DFT results

Within r²SCAN on HSE06 geometries, C on O's site next to Lu on Hf's site in monoclinic HfO2 (P21/c) (charge 0, spin 1/2, on the O site with 3 Hf at a mean 2.08 Å, about C1 symmetry, nucleus: Hf with 6 O at 2.07 to 2.27 Å and 1 C at 2.22 Å, 2.22 Å from the atom with the most spin) (remark: the isotropic part lacks core polarization) is found to have an isotropic ¹⁷⁷Hf hyperfine coupling a of -25.6 MHz and an axial ¹⁷⁷Hf hyperfine coupling b (A∥ = a + 2b) of 1.13 MHz. A surface As atom (bonded to 3 Ga, and to Mg of the adsorbate; 0.2 Å below the adsorbate-free surface's top heavy atom) beside intact adsorbed MgCp2 on bare GaAs(110) (coverage 0.74 per nm²) was studied in HSE06 ΔSCF on r²SCAN+rVV10 geometries (remark: its lab check passed, but had no case like this; partly dissociated, with a bond stretched by over 18%), where its core-level As 3d5/2 binding-energy shift (relative to the substrate's own line) equals -0.17 eV. The reaction La-O + H2 → La-H + H-O of one molecule with one La-O bond in a-LaAlO3 (one scissile bond of 2.22 Å chosen for a low-energy product, 6 O around the attacked La, 3 La around the leaving O at 118° and 127° to the scissile bond) was studied in PBE0-D3(BJ) on r²SCAN+rVV10 geometries (remark: not checked against measurements; a learned potential made the glass; the search is unsure in glasses with a metal), where its energy of the molecule beside the bond before it reacts (relative to the free gas and the empty glass) equals -0.01 eV. Within transition-state theory on r²SCAN+rVV10, one Os adatom on a bare (010)-oriented NiSi surface (Pnma cell with its shortest axis along b) (remark: this method missed its lab check on barriers; the thin slab distorts; the surface is metastable, as it has a lower form; the prefactor is assumed, and may be tenfold off) is found to have a rate per path of hopping in the easiest direction (25 °C) of 1.7e-15 s⁻¹, a rate per path of hopping in the easiest direction (100 °C) of 5.7e-10 s⁻¹, a rate per path of hopping in the easiest direction (250 °C) of 0.0011 s⁻¹ and a rate per path of hopping in the easiest direction (400 °C) of 3.4 s⁻¹. Within DFT-PBEsol, titanium on Si sites in the tetragonal WSi2(110) / Ta-terminated WC-type TaN(0001) coincidence interface (solute coverage 1 atom per 0.71 nm², 4:9 coincidence cell, 0.2° rotation, TaN strained 3.1% and 2.3%) (remark: the same calculation in r2SCAN missed its lab check; an idealized interface, with no sites tried inside the TaN; the conductor would break within itself first) is found to have a Rice-Wang change in the work of separation per solute atom (negative if embrittling) (solute on the TaN fracture surface) of 1.76 eV. Within PBEsol on r²SCAN geometries, Co interstitial in a-AlN (+2 charge state, Fermi level at the middle of the gap, averaged over supercells using the most stable site in each) (remark: not checked against measurements; a learned potential made the glass) is found to have a solution energy (against bulk Co) of 2.47 eV and a solution energy (against a free Co atom) of -3.35 eV. decomposition of surface-bound SiH2OC(CH3)(CHC(CH3)(O)) to adsorbed acetylacetonate and adsorbed SiH2 on platinum (111) (acac: acetylacetonate) was studied in harmonic transition-state theory on optB88-vdW//rev-vdW-DF2 (remark: the same calculation in rev-vdW-DF2 missed its lab check on barriers), where its log10 of the forward rate constant in s⁻¹ (200 °C) equals 6.5, its log10 of the forward rate constant in s⁻¹ (300 °C) equals 7.9, its log10 of the forward rate constant in s⁻¹ (400 °C) equals 8.9 and its log10 of the backward rate constant in s⁻¹ (300 °C, per site at unit coverages) equals 12.1. Within ωB97M-V/SMD//B3LYP-D4, the aqueous etch step in which OH⁻ breaks the Si-O bond of the Ga-silicate cluster SiF3-OGa(OH)2(H2O) (1 M etchant, 3 more waters treated explicitly, associative channel) (remark: this method missed its lab check; the vibrations don't confirm a saddle; includes the metal's uptake of water; the metal may hold too few waters; forms with a further bridge, which can be much lower, were left out) is found to have an electronic energy of the fourth transition state relative to the separated reactants (Si-O breaks and H transfer) of -110.7 kJ/mol. Within DFT (LDA), polar orthorhombic (Pca21) HfO2 with N on 3.12% of the anion sites and compensating vacancies on 1.56% of the O sites ((001) film, 0% biaxial strain, Hf32O61N2 supercell, uniform switching with O crossing the cation planes via Pbcm) (remark: the same calculation in r2SCAN+rVV10 missed its lab check; real films switch at far lower fields) is found to have an intrinsic coercive field from the path's steepest slope (forward) of 21.5 MV/cm and an intrinsic coercive field from the path's steepest slope (backward) of 20.7 MV/cm. A gallium atom occupying a hafnium lattice site next to a nitrogen atom occupying an oxygen lattice site in ordered Hf0.5Zr0.5O2 (Pc) (spin-1/2 center of approximate C1 symmetry in the +3 charge state, on the O site bonded to 1 Hf and 2 Zr (mean bond length 2.11 Å), polar o-phase, Hf and Zr ordered on alternate (001) planes) was studied in r²SCAN on HSE06 geometries, where its net spin on all the Ga atoms equals 0.02 electrons, its net spin on all the Hf atoms equals 0.01 electrons, its net spin on all the N atoms equals 0.52 electrons, its net spin on all the O atoms equals 0.43 electrons and its net spin on all the Zr atoms equals 0.02 electrons. An O atom (bonded to 3 Al at 1.73 to 1.94 Å; 3.7 Å from the defect's centre; 3.7 Å into the amorphous Al2O3 from the interface) at interstitial H (charge -1; 4.7 Å into the amorphous Al2O3 from the interface) in a stack of amorphous HfO2 film on amorphous Al2O3 was studied in DFT-HSE06 (remark: one small model of the interface), where its intrinsic-atomic-orbital (IAO) charge of O (ground state) equals -0.90 e. Within r²SCAN+rVV10, Ba-doped polar orthorhombic Hf0.5Zr0.5O2 (Pca2₁) with Ba on 6.25% of cation sites and charge-compensating vacancies on 3.12% of O sites (epitaxial constraint: polar phase (001), biaxial strain -2%, orientation of lowest energy for this phase, 1 SQS, Hf15Zr15Ba2O62) (remark: not checked against measurements) is found to have an energy relative to the polar Pca21 film of -22.2 meV per formula unit.